Simulation summary

tetragonal Li2IrPdN (lithium iridium palladium nitride) in P4/mmm, tetragonal | r²SCAN | width of the hyperbolic frequency range: 0.00 eV | mean interband ε″ (800–2500 nm): 15